Simulation summary

* aqueous half-reaction [MoCl5(H2O)] + e⁻ ⇌ [MoCl5(H2O)]⁻: r2SCAN-D4/SMD//B3LYP-D4 with 12 explicit outer waters (remark: the method's mean absolute error on like measurements is 0.30 V; a species often fell apart among outer waters) standard half-cell reduction potential versus SHE 1.23 V
* the aqueous half-reaction [Co(H2O)6]³⁺ + e⁻ ⇌ [Co(H2O)6]²⁺: r2SCAN-D4/SMD//B3LYP-D4 with 12 explicit outer waters (remark: the method's mean absolute error on like measurements is 0.30 V) standard half-cell reduction potential versus SHE 1.13 V
* aqueous half-reaction [Co(OH)3(H2O)3] + H⁺ + e⁻ ⇌ [Co(OH)2(H2O)4]: ωB97M-V/SMD//B3LYP-D4 with no outer waters (remark: this method missed its lab check; the method's mean absolute error on like measurements is 0.49 V) standard half-cell reduction potential versus SHE 1.54 V
* the aqueous half-reaction [Sn(OH)2(H2O)4]²⁺ + 2 e⁻ ⇌ [Sn(OH)2(H2O)] + 3 H2O: PBE0-D3(BJ)/SMD//B3LYP-D4 with 12 explicit outer waters (remark: the method's mean absolute error on like measurements is 0.19 V) standard half-cell reduction potential versus SHE 0.09 V
* aqueous half-reaction [Cu(CO3)(H2O)4] + e⁻ ⇌ [Cu(CO3)(H2O)]⁻ + 3 H2O, ligand, in any protonation state: carbonate: PBE0-D3(BJ)/SMD//B3LYP-D4 with 12 explicit outer waters (remark: the method's mean absolute error on like measurements is 0.19 V) standard half-cell reduction potential versus SHE 0.01 V
* aqueous half-reaction [Cu(CO3)(H2O)4] + e⁻ ⇌ [Cu(CO3)(H2O)2]⁻ + 2 H2O, ligand, in any protonation state: carbonate: r2SCAN-D4/SMD//B3LYP-D4 with no outer waters and a literature proton hydration energy (remark: the same calculation in ωB97M-V/SMD missed its lab check; the method's mean absolute error on like measurements is 0.26 V) standard half-cell reduction potential versus SHE -0.34 V
* aqueous half-reaction [FeCl3(H2O)3] + e⁻ ⇌ [FeCl3(H2O)2]⁻ + H2O: ωB97M-V/SMD//B3LYP-D4 with no outer waters and a literature proton hydration energy (remark: this method missed its lab check; the method's mean absolute error on like measurements is 0.49 V) standard half-cell reduction potential versus SHE 1.05 V
* aqueous half-reaction [MoOF4(H2O)]⁻ + e⁻ ⇌ [MoF4(OH)2]²⁻: ωB97M-V/SMD//B3LYP-D4 with no outer waters and a literature proton hydration energy (remark: this method missed its lab check; the method's mean absolute error on like measurements is 0.49 V) standard half-cell reduction potential versus SHE -0.68 V
* aqueous half-reaction [Ce(SO4)2(H2O)5] + H2O + e⁻ ⇌ [Ce(SO4)2(H2O)6]⁻, ligand, in any protonation state: sulfate: ωB97M-V/SMD//B3LYP-D4 with 12 explicit outer waters (remark: the method's mean absolute error on like measurements is 0.19 V) standard half-cell reduction potential versus SHE 1.86 V
* aqueous half-reaction [RuO2(OH)(H2O)2]⁺ + H2O + 2 H⁺ + 2 e⁻ ⇌ [Ru(OH)3(H2O)3]⁺: PBE0-D3(BJ)/SMD//B3LYP-D4 with 12 explicit outer waters (remark: the method's mean absolute error on like measurements is 0.19 V; a closed shell was kept, though an open one is lower) standard half-cell reduction potential versus SHE 1.27 V
* aqueous half-reaction [Sn(C6H4O2)(OH)2(H2O)2] + 2 H⁺ + 2 e⁻ ⇌ [Sn(C6H4O2)(H2O)2] + 2 H2O, ligand, in any protonation state: catecholate: LC-ωPBE-D3(BJ)/SMD//B3LYP-D4 with no outer waters (remark: the same calculation in ωB97M-V/SMD missed its lab check; the method's mean absolute error on like measurements is 0.44 V) standard half-cell reduction potential versus SHE 0.23 V
* aqueous half-reaction [WO2(OH)(H2O)3]⁺ + e⁻ ⇌ [WO(OH)3(H2O)2]: PBE0-D3(BJ)/SMD//B3LYP-D4 with no outer waters and a literature proton hydration energy (remark: the same calculation in ωB97M-V/SMD missed its lab check; the method's mean absolute error on like measurements is 0.38 V) standard half-cell reduction potential versus SHE -0.31 V